r²SCAN run on monoclinic ZrO₂ (P2₁/c), Si dopant on a Zr site (remark: this charge state isn't settled) finished: dNN(Si–O) at q = +4 = 1.68 Å, displacement of Si from the lattice site in charge state +4 = 0.56 Å, dNN(Si–O) at q = +3 = 1.71 Å, displacement of Si from the lattice site in charge state +3 = 0.45 Å, dNN(Si–O) at q = +2 = 1.66 Å, displacement of Si from the lattice site in charge state +2 = 0.22 Å
DD-RSH-CAM run on HfZrO₄ (P2₁), Si dopant on an O site, ordered alloy, substitution at a 2a site surrounded by 2 zirconium, 1 hafnium and 1 oxygen atoms, on average 2.21 Å away finished: dNN(Si–O) at q = +6 = 1.74 Å, displacement of Si from the lattice site in charge state +6 = 2.33 Å, dNN(Si–O) at q = +2 = 1.70 Å, displacement of Si from the lattice site in charge state +2 = 1.17 Å, dNN(Si–O) at q = +1 = 1.78 Å, displacement of Si from the lattice site in charge state +1 = 1.10 Å
HSE06 run on bixbyite Dy₂O₃, Si dopant on an O site (remark: this charge state isn't settled) finished: dNN(Si–O) at q = +3 = 1.67 Å, displacement of Si from the lattice site in charge state +3 = 2.45 Å, dNN(Si–O) at q = 0 = 1.81 Å, displacement of Si from the lattice site in charge state 0 = 1.45 Å, dNN(Si–Dy) at q = -2 = 2.52 Å, displacement of Si from the lattice site in charge state -2 = 0.87 Å
HSE06 run on tetragonal GeO₂, Si dopant on an O site finished: dNN(Si–O) at q = +4 = 1.73 Å, displacement of Si from the lattice site in charge state +4 = 1.47 Å, dNN(Si–O) at q = +2 = 1.75 Å, displacement of Si from the lattice site in charge state +2 = 1.37 Å, dNN(Si–O) at q = 0 = 1.83 Å, displacement of Si from the lattice site in charge state 0 = 1.15 Å
DD-RSH-CAM run on β-Ga₂O₃ (C2/m), Si dopant on an O site, 4i site, CN = 3 (Ga), mean d = 1.87 Å finished: dNN(Si–O) at q = +4 = 1.64 Å, displacement of Si from the lattice site in charge state +4 = 2.48 Å, dNN(Si–O) at q = +2 = 1.68 Å, displacement of Si from the lattice site in charge state +2 = 1.78 Å, dNN(Si–O) at q = 0 = 1.77 Å, displacement of Si from the lattice site in charge state 0 = 0.66 Å
HSE06 run on rhombohedral YOF (R-3m), Si on Y's site (remark: this charge state isn't settled) finished: dNN(Si–O) at q = +1 = 1.65 Å, displacement of Si from the lattice site in charge state +1 = 0.83 Å, dNN(Si–O) at q = -1 = 1.74 Å, displacement of Si from the lattice site in charge state -1 = 0.46 Å
DD-RSH-CAM run on m-HfO₂, Si dopant on an O site, Wyckoff 4e, neighbour shell 3 × Hf + 1 × O, d_avg = 2.19 Å finished: dNN(Si–O) at q = +6 = 1.64 Å, displacement of Si from the lattice site in charge state +6 = 1.86 Å, dNN(Si–O) at q = +4 = 1.65 Å, displacement of Si from the lattice site in charge state +4 = 1.36 Å, dNN(Si–O) at q = +2 = 1.70 Å, displacement of Si from the lattice site in charge state +2 = 1.38 Å
DD-RSH-CAM run on ZnO, Si dopant on a Zn site finished: dNN(Si–O) at q = +2 = 1.65 Å, displacement of Si from the lattice site in charge state +2 = 0.01 Å